Compound  Space group  Functional  Result
La4NiSb  P21/m  r²SCAN  worst-axis ρ_0λ 94.0 ×10⁻¹⁶ Ω m²
beta-SnPdYb  -  r²SCAN  worst-axis ρ_0λ 23.5 ×10⁻¹⁶ Ω m²
La10Ge3Te3  P-62m  r²SCAN  worst-axis ρ_0λ 52.5 ×10⁻¹⁶ Ω m²; spin polarization of the current 54 %
Zn4PtY  Cmcm  r²SCAN  worst-axis ρ_0λ 18.7 ×10⁻¹⁶ Ω m²
Ga4Ag5Ba2  C2/m  r²SCAN  worst-axis ρ_0λ 28.2 ×10⁻¹⁶ Ω m²
SrCaCuSe3  Cmcm  r²SCAN+rVV10  worst-axis ρ_0λ 77.5 ×10⁻¹⁶ Ω m²
BiIn2Pt3  Cmcm  r²SCAN  worst-axis ρ_0λ 18.4 ×10⁻¹⁶ Ω m²
ScZr3Al8  R3m  r²SCAN  worst-axis ρ_0λ 33.6 ×10⁻¹⁶ Ω m²; spin polarization of the current -18 %
InNbTa4  C2/m  r²SCAN  worst-axis ρ_0λ 22.7 ×10⁻¹⁶ Ω m²
Ba3PaO6  R-3  r²SCAN  worst-axis ρ_0λ 177 ×10⁻¹⁶ Ω m²; spin polarization of the current -100 %
TaTi2Sc  P4/mmm  r²SCAN  worst-axis ρ_0λ 15.4 ×10⁻¹⁶ Ω m²; spin polarization of the current -7 %
AgRh2B  P-3m1  r²SCAN  worst-axis ρ_0λ 10.5 ×10⁻¹⁶ Ω m²
In7Sr2  P-3m1  r²SCAN  worst-axis ρ_0λ 30.6 ×10⁻¹⁶ Ω m²
GaIn3Pd4  P4/mmm  r²SCAN  worst-axis ρ_0λ 12.0 ×10⁻¹⁶ Ω m²
Ni4GdAs2  P4_2/mnm  r²SCAN  worst-axis ρ_0λ 21.5 ×10⁻¹⁶ Ω m²
NiPS  P2_1/c  r²SCAN  worst-axis ρ_0λ 27.8 ×10⁻¹⁶ Ω m²; spin polarization of the current 65 %
Zn6RhMg2  P4_2/mnm  r²SCAN  worst-axis ρ_0λ 14.0 ×10⁻¹⁶ Ω m²
UIr2Si2  I4/mmm  r²SCAN  worst-axis ρ_0λ 63.4 ×10⁻¹⁶ Ω m²
Al  R-3m  r²SCAN  worst-axis ρ_0λ 5.91 ×10⁻¹⁶ Ω m²
SmZn2  Imma  r²SCAN  worst-axis ρ_0λ 16.6 ×10⁻¹⁶ Ω m²
Sn3Pt4CaBa2  P-4m2  r²SCAN  worst-axis ρ_0λ 30.3 ×10⁻¹⁶ Ω m²
Pt2TbSi2  I4/mmm  r²SCAN  worst-axis ρ_0λ 12.5 ×10⁻¹⁶ Ω m²
Hf4C2AsP  P-6m2  r²SCAN  worst-axis ρ_0λ 71.5 ×10⁻¹⁶ Ω m²
Pt4Ca3Si4  Immm  r²SCAN  worst-axis ρ_0λ 28.9 ×10⁻¹⁶ Ω m²